glassy SiO2, one Ne atom, diffusion bottleneck of a single cell, in an Si7O7 ring, centered 2.05 Å from the closest atom of the guest-free glass, closest contact d(Ne–O) = 2.49 Å
functional: r2SCAN on r2SCAN+rVV10 geometries
remark: not checked against measurements; a learned potential made the glass
bottleneck energy of the easiest permeation path through the glass, relative to the permeant in vacuum: 0.36 eV
diffusion energy barrier ΔE_diff (top of the easiest pathway through the glass, with the lowest-energy site as zero): 0.43 eV

OSG (SiCOH) with two methyl groups per three Si atoms (modeled as Si27C18O45H54), one CO2 molecule, single-cell bottleneck, center-to-nearest-atom distance 1.68 Å in the pristine glass, closest approach 2.33 Å between O and H
functional: PBE0-D3(BJ) on r2SCAN+rVV10 geometries
remark: not checked against measurements; the glass is a bond-switching model
bottleneck energy of the easiest permeation path through the glass, relative to the permeant in vacuum: 0.12 eV
diffusion energy barrier ΔE_diff (top of the easiest pathway through the glass, with the lowest-energy site as zero): 0.47 eV